Calculated properties

- triclinic NiO6Ta2 (space group P-1, no. 2): HSE06 net magnetic moment 0.22 μB/atom
- rhombohedral AlInO3 (space group R3c, no. 161): PBE formation energy -2.23 eV/atom
- tetragonal Si5Sn (space group I-4m2, no. 119): GFN1-xTB (tight binding) shear modulus (Hill average) 36.32 GPa, Young's modulus (Hill average) 94.81 GPa, elastic constant C11 136.2 GPa, elastic constant C12 41.72 GPa, elastic constant C13 63.66 GPa, elastic constant C33 120.5 GPa
- orthorhombic O13Pb4Sb2Sn2 (space group Imm2, no. 44): PBEsol formation energy -1.47 eV/atom
- monoclinic In6Se7 (space group P2_1/m, no. 11): AM05 calculated band gap 0.00 eV; vs expt.: band gap = 0.34 eV (monoclinic, In6Te7 type, indirect)
- orthorhombic CGe (space group Pnnm, no. 58): SevenNet-l3i5 (machine-learned potential) (remark: without LO-TO splitting) highest zone-center phonon frequency 1009 cm-1
- monoclinic ordered K0.5Na0.5H2N (space group Pm, no. 6): LDA volume 10.7 Å³/atom
- Mn2IrPd (space group C2/m): PW91 net magnetic moment 0.00 μB/atom
- trigonal AgCo2Rh (space group P3m1, no. 156): PET-OMat-S (machine-learned potential) shear modulus (Hill average) 64.53 GPa, Young's modulus (Hill average) 170.6 GPa, elastic constant C11 278.3 GPa, elastic constant C12 126.5 GPa, elastic constant C13 92.16 GPa, elastic constant C33 263.0 GPa
- TiVO4 (space group Cmmm), -2% uniaxial strain along [010]: RPBE net magnetic moment 0.17 μB/atom
- InTe, isolated sheet, on the lattice of InSe: PBE ionization energy 4.98 eV
- Cd3F2Br4 (space group I4/mmm): PBE density 4.067 g/cm³, mean distance to the nearest neighbour 2.451 Å, lattice constant a 8.117 Å, lattice constant c 8.613 Å, mean distance from the Cd site to its first shell of neighbours 2.421 Å
- orthorhombic ordered Zr0.75Ti0.25O2 (space group C222, no. 21), -2.25% biaxial strain in the (100) plane: MACE-MPA-0 (machine-learned potential) energy relative to the unstrained cell 8.428 meV/atom, mean in-plane stress, positive in tension -4.291 GPa
- monoclinic ordered Hf0.25Zr0.25Ti0.5O2 (space group Pm, no. 6): HSE06+D3(BJ) calculated band gap 4.39 eV
- MgTiAgTl (space group F-43m): PBE bulk modulus 76 GPa
- TiMo (space group Cmmm): EAM (force field) (remark: doubtful: it relaxed to a cell whose proportions differ from the given one's by over 8%) volume 16.5 Å³/atom